According to harmonic transition-state theory on optB88-vdW//rev-vdW-DF2, the reaction Rh(EtCp)(chd)* + H* → Rh(chd)* + EtCpH* on Rh(211) (EtCpH: 1-ethylcyclopentadiene, chd: 1,3-cyclohexadiene) (remark: the same calculation in rev-vdW-DF2 missed its lab check on barriers; an adsorbate's ring lies on the surface, and has nearly left its metal; the path may rise further; only an estimate, as no saddle converged) has a base-10 logarithm of the per-site forward rate constant in s⁻¹ at 200 °C and unit coverages of -16.4, a base-10 logarithm of the per-site forward rate constant in s⁻¹ at 300 °C and unit coverages of -11.1 and a base-10 logarithm of the per-site forward rate constant in s⁻¹ at 400 °C and unit coverages of -7.4.
According to harmonic transition-state theory on RPBE//rev-vdW-DF2, the reaction Ru(CH2CHCHCH2)(PhEt)* + O* → Ru(PhEt)* + CH2CHCHCH2O* on Ru(10-15) precovered with 5.9 O per nm² (1.69 nm² cell, PhEt: ethylbenzene) (remark: the layer rearranges into a higher form than its reference, and a lower one may exist; the search may have missed a lower arrangement of the layer; only an estimate, as no saddle converged; may be too fast, as any rise to the separated fragments isn't counted) has a base-10 logarithm of the per-site forward rate constant in s⁻¹ at 200 °C and unit coverages of 8.1, a base-10 logarithm of the per-site forward rate constant in s⁻¹ at 300 °C and unit coverages of 8.9 and a base-10 logarithm of the per-site forward rate constant in s⁻¹ at 400 °C and unit coverages of 9.5.
At the harmonic transition-state theory on optB88-vdW//rev-vdW-DF2 level, the reaction Ir(MeCp)(cod)* → Ir(MeCp)* + cod* on Ir(211) (cod: 1,5-cyclooctadiene) (remark: the same calculation in rev-vdW-DF2 missed its lab check on barriers; an adsorbate's ring lies on the surface, and has nearly left its metal; DFT didn't follow the whole path; an earlier saddle may be higher) shows a log10 kf(200 °C) in s⁻¹ of 5.2, a log10 kf(300 °C) in s⁻¹ of 6.7 and a log10 kf(400 °C) in s⁻¹ of 7.7.
At the harmonic transition-state theory on rev-vdW-DF2 level, the reaction Mo((CH3)3CN)2Cl2* → Mo((CH3)3CN)2Cl* + Cl* on Mo(110) precovered with 11.4 H per nm² (1.75 nm² cell) (remark: this method missed its lab check on clean surfaces' barriers; the barrier may be too high, as the path starts above the reactants' lowest state; may be too fast, as any rise to the separated fragments isn't counted) shows a log10 kf(200 °C) in s⁻¹ of 6.7, a log10 kf(300 °C) in s⁻¹ of 7.8, a log10 kf(400 °C) in s⁻¹ of 8.5 and a decadic logarithm of the reactive sticking coefficient at 300 °C in the absence of blocking by the layer of 0.0.